Computed values

amorphous SiO2 with an OH coverage of 4.1 nm⁻², etch step (*O)2SiF(OH) + HF(g) + NH3(g) → (*O)2SiF2 + H2O(g) + NH3(g) (HF replacing OH, with NH3 as the proton's relay), 1.45 nm² cell, Si site starting with one 1.59 Å bond to F and 1.59, 1.61 and 1.63 Å bonds to O | r2SCAN+rVV10 (remark: one patch of a glass that a learned potential made; one site of one small amorphous model; the reference surface relaxed to a lower form; the surface is metastable, as it has a lower form) | length of the newly formed Si-F bond in the product 1.58 Å
hydrogen-terminated silicon (111) with one Si-H bond per top-layer atom, etch step (*Si)3Si• + CH3F(g) → (*Si)3SiF + CH3(g) (the dangling bond taking F from CH3F), simulation box with 1.15 nm² in-plane area | r2SCAN+rVV10 | length of the newly formed Si–F bond in the product 1.62 Å